We ran DFT-LDA on Mg2SnSiN4 (Pc) (remark: doubtful) and found that its hole mass (harmonic mean over directions) is 1.115 m_e.

When a 2D sheet of BiTeI (P3m1, no. 156) (3 layers thick) is calculated with PBEsol+D3(BJ), the hole mass (harmonic mean over directions) is 0.890 m_e.